Simulation summary

NbRuCo4 [F-43m], biaxial ε∥ = -0.75%, (111) plane by PBEsol+DMFT -> theoretical band gap 0.00 eV
TaNi4Al5 [P4/mmm], biaxial ε∥ = +0.5%, (001) plane by HSE06 -> theoretical band gap 0.00 eV
GaAl5As6 [Pmm2], +2.4% biaxial strain in the (001) plane by GW (G0W0 from PBE) -> theoretical band gap 1.61 eV
ErSnO [P4/nmm] by r2SCAN -> theoretical band gap 0.00 eV
Cu2SiS2Te [Imm2] by PBE0 -> theoretical band gap 2.28 eV
PtAuPb2 [Pmma] by r2SCAN -> theoretical band gap 0.00 eV
C3H9ClSi [P21/m] by DD-RSH-CAM -> theoretical band gap 9.78 eV
ZnHfO3 [R-3], P = 6 GPa by LDA+U -> theoretical band gap 4.48 eV
Cs2AuI3Br2 [P-1] by evGW0@r²SCAN -> theoretical band gap 1.05 eV
HfTi2Si3 [C2] by MS-PBEl -> theoretical band gap 0.00 eV
MoFeIr2 [P4/mmm], -2.4% uniaxial strain along [001] by optB86b-vdW -> theoretical band gap 0.00 eV
HfNi2Ru4Zn [Amm2], -1.5% biaxial strain in the (001) plane by HSE06 -> theoretical band gap 0.00 eV
AsS [P-3m1] by HSE06 -> theoretical band gap 0.36 eV [lab value: AsS (α-realgar, P21/c): band gap 2.4 eV]
Mg4Zn3O7 [R-3m], R-3m ordering, 29% unlike pairs by r2SCAN -> theoretical band gap 3.11 eV
NiAs-type BaO [P63/mmc], -1% biaxial strain in the (10-10) plane by DD-PBE0 -> theoretical band gap 4.26 eV [lab value: unstrained BaO (phase not stated): band gap 3.98 eV (2 K, direct, at X)]
Ag2HgSiSeTe3 [Cm] by HSE06 -> theoretical band gap 0.87 eV
Sr2SnRuO6 [C2/m] by r2SCAN -> theoretical band gap 0.00 eV
Sb2Se2Te [R3m], [11-20]–[1-100] shear strain: +0.75% by HSE06+D3 -> theoretical band gap 0.65 eV
K2RuH6 [P-3m1] by HSE12s -> theoretical band gap 1.44 eV
PbSn2S3 [P-3m1], -0.75% axial strain in the [1-100] direction by HSE06 -> theoretical band gap 0.00 eV
Sc2TiIn [P4/mmm] by HSE06 -> theoretical band gap 0.00 eV
In2Al4As5Sb [P3m1], in the In2Al4P5Sb lattice by r2SCAN -> theoretical band gap 0.87 eV
ScB3N4 [Amm2] by HSE06 -> theoretical band gap 3.42 eV
Li6PO5Cl [F-43m] by HSE06 -> theoretical band gap 7.32 eV